Simulation summary

Formula	System	Method	Remark	(+1/-1) charge transition level above the VBM of 4H-SiC [eV]
interstitial H near the interface of nitrided SiO2 on 4H-SiC(11-20)	5.3 Å into the 4H-SiC from interface 2, bonded to 1 C + 1 Si at charge +1, bonded to 4 Si at charge -1	r²SCAN	one site in one model; its depth differs with its charge; the same calculation in HSE06 missed its lab check	1.41